Computed values

Crystal  Case  Theory  Remark  Mean length of its In-O bonds to the surface before the kick [Å]  Mean length of its In-F bonds to the surface before the kick [Å]  Atoms-in-molecules (AIM) charge on the kicked In before the impulse [e]  pre-recoil average Bader net charge of the fluorine atoms bonded to it [e]  pre-recoil average Bader net charge of the oxygen atoms bonded to it [e]
bare a-InGaZnO₄ modified by 2:1 F-for-O replacement (7.7/nm²)  recoil ejection of In from the surface, In pushed directly away from the surface along its normal, 2 In-O and 4 In-F bonds holding it, 1.78 Å beneath the uppermost atom, 1.16 nm² cell at 0 K  r²SCAN  a learned potential made the glass  2.14  2.17  2.09  -0.74  -1.25